Calculated properties

According to r2SCAN with half a core hole, an O atom (neighbours Ga at 1.83 Å (which has 4 O), Ga at 1.92 Å (4 O), In at 2.06 Å (5 O); 1.38 Å from the defect) at an O vacancy (charge +2; the missing O was bonded to 1 In, 2 Ga and 1 Zn; nearest metals Ga at 2.1 Å, Ga at 2.2 Å, In at 2.5 Å, Zn at 2.8 Å and Ga at 3.7 Å) in low-density amorphous InGaZnO4 (5.53 g/cm³) (remark: such values missed their lab check; a learned potential made the glass) has a shift of the onset of the O K-edge absorption (relative to the same atom without the defect) of 0.67 eV and a shift of the centroid of the O K-edge absorption (relative to the same atom without the defect) of 0.59 eV.